Calculated properties

PtGe2 (space group Pnnm), (110) surface, 8.5 Å film
functional: HSEsol
theoretical VBM–CBM gap: 0.00 eV
observed: bulk PtGe2 (Pnnm): band gap = 0 eV (metallic, no gap)

hexagonal Ti4SiC2Sb (space group #187), (11-20) surface plane, 6.2 Å thick film
functional: optPBE-vdW
remark: doubtful: it includes the strain energy of another functional's geometry
surface energy per unit area: 1.96 J/m2

Ca2La2Ir (space group P2/m), Pt substituting for Ir, 1 in 6
functional: optB88-vdW
DOS within ~0.4 eV of EF: 0.958 states/eV per atom

cubic Pd3In (space group #221), Au-for-In substitution (Au_In), 1 of 8 replaced
functional: DFT-r2SCAN
DOS within ~0.4 eV of EF: 0.763 states/eV per atom

BeCu2GeSe4 (space group I-42m)
functional: DFT (LDA)
DOS within ~0.4 eV of EF: 0.174 states/eV per atom

cubic Sc6Ga2O (space group #225)
functional: DFT-HSE06
ΔEf: -0.99 eV/atom

PtSiS, (100) film, about 9 Å thick, with Se for the outermost S
functional: DFT-PBEsol
IP: 4.87 eV

orthorhombic HfZr2AlC (space group #36)
functional: DFT-PBEsol
ΔEf: -0.64 eV/atom

rhombohedral BiFeO3, Pd-for-Fe substitution (Pd_Fe), 1 of 6 replaced
functional: WC
theoretical gap between the highest occupied and lowest unoccupied levels: 0.000 eV

tetragonal Rh12CoNi3 (space group #123), Ir-for-Rh substitution (Ir_Rh) (site 1 of 5), doped with 4.17% iridium
functional: DFT-PBEsol
spin polarization near EF: -0.78 %
total magnetic moment per cell: 15.88 μB
largest atomic spin magnetic moment: 1.742 μB

Pt2AgSe4 (space group P2/m)
functional: optB88-vdW
theoretical gap between the highest occupied and lowest unoccupied levels: 0.000 eV

rhombohedral TaCoNiSi3 (space group #160), In-for-Si substitution (In_Si) (next to 3 Co and 1 Ni), 1 of 12 replaced
functional: vdW-DF-cx
remark: doubtful: it includes the strain energy of another functional's geometry
energy of substitution: 2.18 eV